Relaxed structures from a DFT study of a free-standing 2.27 nm thick (110) film of RuSi (Pm-3m); 11 atomic layers

They can include metastable forms, forms that only their symmetry keeps from distorting, and reference structures, such as a clean host or a free molecule. Many lattices were held, and may come from another functional.

A film (11 Ru and 11 Si atoms), relaxed in PBEsol:
22
Lattice="2.9158 0 0 0 4.1235 0 0 0 35.6" pbc="T T F"
Si 1.458 0 7.448
Ru 0 2.062 7.614
Si 1.458 2.062 9.525
Ru 0 0 9.639
Si 1.458 0 11.618
Ru 0 2.062 11.658
Ru 0 0 13.705
Si 1.458 2.062 13.673
Si 1.458 0 15.739
Ru 0 2.062 15.749
Ru 0 0 17.8
Si 1.458 2.062 17.8
Si 1.458 0 19.861
Ru 0 2.062 19.851
Ru 0 0 21.895
Si 1.458 2.062 21.927
Ru 0 2.062 23.942
Si 1.458 0 23.982
Ru 0 0 25.961
Si 1.458 2.062 26.075
Ru 0 2.062 27.986
Si 1.458 0 28.152

A film (11 Ru and 11 Si atoms), relaxed in r2SCAN:
22
Lattice="2.9158 0 0 0 4.1235 0 0 0 35.6" pbc="T T F"
Si 1.458 0 7.432
Ru 0 2.062 7.577
Si 1.458 2.062 9.5
Ru 0 0 9.609
Si 1.458 0 11.602
Ru 0 2.062 11.638
Ru 0 0 13.694
Si 1.458 2.062 13.662
Si 1.458 0 15.734
Ru 0 2.062 15.745
Ru 0 0 17.8
Si 1.458 2.062 17.8
Si 1.458 0 19.866
Ru 0 2.062 19.855
Ru 0 0 21.906
Si 1.458 2.062 21.938
Si 1.458 0 23.998
Ru 0 2.062 23.962
Ru 0 0 25.991
Si 1.458 2.062 26.1
Ru 0 2.062 28.023
Si 1.458 0 28.168
